Simulation summary

revPBE predicts that the (101̄0) surface plane of AlCu (space group R3̄m) (5.6 Å slab) has a density of electronic states g(E) within roughly 0.2 eV on either side of the Fermi level of 0.372 states/eV per atom.
r²SCAN+D3(BJ) gives a slab cut parallel to the (001) plane of SrSi₂ (strontium disilicide) (around 8 angstroms thick, outermost silicon swapped out for germanium) a density of electronic states g(E) within roughly 0.2 eV on either side of the Fermi level of 0.614 states/eV per atom.
PBEsol predicts that LiBi (space group P4/mmm) has a density of electronic states g(E) within roughly 0.2 eV on either side of the Fermi level of 0.320 states/eV per atom and an average vF of 13.60 10⁵ m/s.
LDA gives the (001) surface plane of rutile chromium dioxide (7.2 Å slab) a density of electronic states g(E) within roughly 0.2 eV on either side of the Fermi level of 0.219 states/eV per atom and a largest single-site spin moment (m_max) of 2.501 Bohr magnetons.
PBE gives the (100) surface of GeAs (space group I4mm) (5.6 Å film) a density of electronic states g(E) within roughly 0.2 eV on either side of the Fermi level of 0.537 states/eV per atom.
revPBE gives a (110) film of Rh (about 13 Å thick, with Ni for the outermost Rh) a density of electronic states g(E) within roughly 0.2 eV on either side of the Fermi level of 1.531 states/eV per atom, a spin polarisation in the vicinity of the Fermi level of -16.94 % and a largest single-site spin moment (m_max) of 0.597 Bohr magnetons.
PBE gives the (101̄0) surface plane of Lu (lutetium) (space group P6₃/mmc) (15.2 Å slab) a density of electronic states g(E) within roughly 0.2 eV on either side of the Fermi level of 1.716 states/eV per atom.
LDA predicts that the (10-10) surface of PdNi (space group R-3m) (4.6 Å film) has a density of electronic states g(E) within roughly 0.2 eV on either side of the Fermi level of 1.710 states/eV per atom, a spin polarisation in the vicinity of the Fermi level of -72.63 % and a largest single-site spin moment (m_max) of 0.928 Bohr magnetons.
PBE predicts that the (001) surface plane of CoNi₂Si₆ (space group Immm) (22.9 Å slab) has a density of electronic states g(E) within roughly 0.2 eV on either side of the Fermi level of 0.181 states/eV per atom.
LDA predicts that Fe₃Co (space group Immm) has a density of electronic states g(E) within roughly 0.2 eV on either side of the Fermi level of 0.482 states/eV per atom, an average vF of 4.624 10⁵ m/s, a spin polarisation in the vicinity of the Fermi level of -23.46 % and a largest single-site spin moment (m_max) of 2.650 Bohr magnetons.
r2SCAN gives a slab cut parallel to the (001) plane of ScAg₂ (thickness t ≈ 14 Å) a density of electronic states g(E) within roughly 0.2 eV on either side of the Fermi level of 0.688 states/eV per atom.
PBE predicts that a (001) film of Pt2Ni3Cu (about 12 Å thick ({101} on the underlying tetragonal axes), with Ir for the outermost Ni) has a density of electronic states g(E) within roughly 0.2 eV on either side of the Fermi level of 1.399 states/eV per atom, a spin polarisation in the vicinity of the Fermi level of -22.04 % and a largest single-site spin moment (m_max) of 0.513 Bohr magnetons.